Compound, Symmetry, Theory, Calculated bandgap energy [eV]
BiI2Cl, Immm, HSE06, 2.13
tetragonal Mg2Pd5Pb, P4/mmm, r2SCAN, 0.00
Ba6PdPt, R-3, r2SCAN, 0.00
tetragonal La2O2Te (lanthanum oxytelluride), I4/mmm, GW (G₀W₀@r2SCAN), 3.35
cubic Na2PtH6, Fm-3m, DD-RSH-CAM with spin-orbit coupling, 5.92
SnI2·2H2O, I-4m2, HSE06, 1.49
tetragonal LiBe2GaS4, I-42m, r2SCAN, 3.67
monoclinic LiAl(SO4)2 (lithium aluminium sulfate), C2/m, HSE06, 7.92